Calculated properties

When HgMg$_{3}$Te$_{4}$ in P-43m is calculated with r2SCAN with spin-orbit coupling, the split-off energy Δ$_{0}$ at the VBM in r²SCAN is 0.793 eV, the VBM spin splitting (r2SCAN) is 0.000 meV, the CB-edge spin splitting Δ$_{c}$ from r2SCAN is 0.000 meV, the r²SCAN linear spin-splitting constant α$_{CBM}$ is 0.00 eV Å and the Rashba contribution to the spin texture at the conduction band edge (r2SCAN) is 0.00 %.
When Hg$_{2}$MgTe$_{3}$ in Imm2 is calculated with r2SCAN with spin-orbit coupling, the split-off energy Δ$_{0}$ at the VBM in r²SCAN is 0.759 eV, the VBM spin splitting (r2SCAN) is 0.000 meV, the r2SCAN k-linear spin-splitting coefficient at the VBM is 0.05 eV Å, the Rashba contribution to the spin texture at the valence band edge (r2SCAN) is 0.00 % and the CB-edge spin splitting Δ$_{c}$ from r2SCAN is 0.000 meV.
When Ag$_{2}$CdSiTe$_{4}$ in I-42m is calculated with r2SCAN with spin-orbit coupling, the split-off energy Δ$_{0}$ at the VBM in r²SCAN is 0.619 eV, the VBM spin splitting (r2SCAN) is 0.000 meV, the r2SCAN k-linear spin-splitting coefficient at the VBM is 0.23 eV Å, the Rashba contribution to the spin texture at the valence band edge (r2SCAN) is 0.00 % and the CB-edge spin splitting Δ$_{c}$ from r2SCAN is 0.000 meV.
We ran r2SCAN with spin-orbit coupling on Ag2InAlSe4 in I-4 and found that its split-off energy Δ$_{0}$ at the VBM in r²SCAN is 0.199 eV, its VBM spin splitting (r2SCAN) is 27 meV, its r2SCAN k-linear spin-splitting coefficient at the VBM is 0.30 eV Å, its Rashba contribution to the spin texture at the valence band edge (r2SCAN) is 0.00 % and its single-axis spin fraction at the valence band edge in r²SCAN is 50 %.
When Zn3TeSe2 in Imm2 is calculated with r2SCAN with spin-orbit coupling, the split-off energy Δ$_{0}$ at the VBM in r²SCAN is 0.561 eV, the VBM spin splitting (r2SCAN) is 0.000 meV, the r2SCAN k-linear spin-splitting coefficient at the VBM is 0.09 eV Å, the Rashba contribution to the spin texture at the valence band edge (r2SCAN) is 24 % and the single-axis spin fraction at the valence band edge in r²SCAN is 92 %.
When BeCu$_{2}$SnTe$_{4}$ in I-4 is calculated with r2SCAN with spin-orbit coupling, the split-off energy Δ$_{0}$ at the VBM in r²SCAN is 0.527 eV, the VBM spin splitting (r2SCAN) is 0.000 meV, the r2SCAN k-linear spin-splitting coefficient at the VBM is 0.03 eV Å, the Rashba contribution to the spin texture at the valence band edge (r2SCAN) is 0.00 % and the CB-edge spin splitting Δ$_{c}$ from r2SCAN is 12 meV.